Calculated properties

Formula; Symmetry; Case; Functional; Remark; Result; measured
pyrite CoS2; -; ↑↓↑↓ spin stacking of (001) planes; DFT (PBEsol); -; "density of electronic states g(E) within roughly 0.4 eV on either side of the Fermi level 0.755 states/eV per atom; highest spin magnetic moment among all atomic sites 0.000 μ_B; relative energy (reference: run with ferromagnetic initial moments) 7.07 meV per Co atom"; CoS2 (pyrite type, Pa-3): ordered moment 0.882 μB (single crystal, for Co, 20 K, unpolarised neutron diffraction)
Co5Ag6Au; P3m1; -; DFT (PBEsol); doubtful; "density of electronic states g(E) within roughly 0.4 eV on either side of the Fermi level 1.005 states/eV per atom; spin polarisation in the vicinity of the Fermi level -34.05 %; highest spin magnetic moment among all atomic sites 1.930 μ_B"; -
RuNiAl2; Cmmm; -; vdW-DF-cx; -; density of electronic states g(E) within roughly 0.4 eV on either side of the Fermi level 0.274 states/eV per atom; -
Hf3W3Al2C4; P3m1; -; DFT (PBEsol); -; density of electronic states g(E) within roughly 0.4 eV on either side of the Fermi level 0.404 states/eV per atom; -